DFT results

Within r²SCAN, Y₂CuSe (space group Cmcm, no. 63) is found to have a G of 36 GPa and a modulus of elasticity of 93 GPa.
Li₂MgF₄ (space group P4₁22, no. 91) was studied in r2SCAN+rVV10, where its G equals 35 GPa and its modulus of elasticity equals 89 GPa.
MgMnP₂O₇ (space group C2, no. 5) was studied in r2SCAN+U, where its G equals 59 GPa and its modulus of elasticity equals 153 GPa.
CaAlSiH (space group P3m1, no. 156) was studied in r²SCAN, where its G equals 43 GPa and its modulus of elasticity equals 103 GPa.
AgGa₂AsTe₂ (space group I4̄m2, no. 119) was studied in r2SCAN+rVV10, where its G equals 22 GPa and its modulus of elasticity equals 58 GPa.
Within r²SCAN, Heusler ScCu2Ga (space group Fm-3m) is found to have a G of 46 GPa and a modulus of elasticity of 123 GPa.
Within r²SCAN, Pr3Cu4Si4 (space group Immm) is found to have a G of 63 GPa and a modulus of elasticity of 158 GPa.
Within r²SCAN, Hf₆Os₇Al₁₆ (space group Fm3̄m, no. 225) is found to have a G of 76 GPa and a modulus of elasticity of 200 GPa.
ZrMo7 (space group P4/mmm) was studied in r²SCAN, where its G equals 101 GPa and its modulus of elasticity equals 267 GPa.
Within r²SCAN, YZrB4 (space group P6/mmm) is found to have a G of 201 GPa and a modulus of elasticity of 453 GPa.
Mg₂CoTa₂O₈ (space group C2/c, no. 15) was studied in r²SCAN, where its G equals 69 GPa and its modulus of elasticity equals 182 GPa.
Tl₂Cu₂ZrTe₄ (space group C2/m, no. 12) was studied in r2SCAN+rVV10, where its G equals 19 GPa and its modulus of elasticity equals 48 GPa.